{"compound": "silicon (100) surface in the 2×1 reconstruction with one fluorine atom at each end of every dimer", "system": "etch step (*Si)2(*SiF)Si• + CH3Cl(g) → (*Si)2(*SiF)SiCl + CH3(g) (the dangling bond taking Cl from CH3Cl), 1.18 nm² surface cell", "method": "transition-state theory on rev-vdW-DF2//r2SCAN+rVV10", "remark": "r2SCAN+rVV10 missed its lab check on barriers; semilocal DFT tends to lower or remove radicals' barriers", "base-10 logarithm of the reaction rate in s⁻¹ per unoccupied site, starting from the gaseous reactant at 1 Torr and 250 °C": 4.5, "base-10 logarithm of the reaction rate in s⁻¹ per unoccupied site, starting from the gaseous reactant at 1 Torr and 600 °C": 4.4, "log10 of the rate constant in s⁻¹ for passage from the adsorbed state through the TS at 25 °C": 9.6, "log10 of the rate constant in s⁻¹ for passage from the adsorbed state through the TS at 250 °C": 11.0, "log10 of the rate constant in s⁻¹ for passage from the adsorbed state through the TS at 600 °C": 11.9}
{"compound": "α-cristobalite SiO2(101) surface with 4.9 single silanol groups per nm²", "system": "F atom (bonded to P; one of 5 alike) of intact adsorbed PF5, 0.61 nm⁻² coverage", "method": "r2SCAN ΔSCF on r2SCAN+rVV10 geometries", "remark": "its lab check passed, but had no case like this; at best metastable, as a reacted form is lower", "EB(F 1s) (adsorbate-free surface E_vac = 0, calibrated to one experimental line) [eV]": 693.08}
{"compound": "amorphous form of InGaZnO4", "system": "O atom (bonded to 1 In, 1 Ga and 2 Zn; 2.34 Å from the defect) at interstitial H (charge -1; as H on metal; nearest metals Zn at 1.6 Å, Zn at 1.8 Å, Ga at 2.6 Å, Zn at 2.7 Å and In at 3.2 Å)", "method": "r2SCAN meta-GGA", "remark": "such values missed their lab check; a learned potential made the glass; usually not the lowest form at this charge", "C_Q (e²qQ/h) of ¹⁷O [MHz]": -3.00, "asymmetry ηQ of the quadrupole coupling tensor": 0.37}
{"compound": "polar orthorhombic (Pca21) HfO2", "system": "(111) film at +3% biaxial strain", "method": "r2SCAN+rVV10", "volume per cation [Å^3]": 34.27, "mean polar shift of the anions from ideal fluorite positions [Å]": 0.247, "σ∥ (mean in-plane stress, tensile positive) [GPa]": 9.4}
{"compound": "reaction Ru(C6H6)(chd)* → Ru(cyclo[CCHCHCHCHCH])(chd)* + H* on Ru(0001) precovered with 1.3 chd per nm²", "system": "1.59 nm² cell, chd: 1,3-cyclohexadiene", "method": "rev-vdW-DF2", "remark": "this method missed its lab check on clean surfaces' barriers; the search may have missed a lower arrangement of the layer", "activation barrier relative to the adsorbed reactant [eV]": 0.62, "change in transition-state energy from the clean surface, with both energies relative to the gas [eV]": 0.46}
{"compound": "alpha-gallium nitride", "system": "Cu_Ga defect", "method": "G0W0@r2SCAN + r2SCAN relaxation energies", "remark": "less sure for a partly filled d or f shell; the host's gap may be too narrow; a doubtful quasiparticle; not converged with the cell's size; not checked against measurements", "(-/2-) charge transition level above the VBM [eV]": 3.23}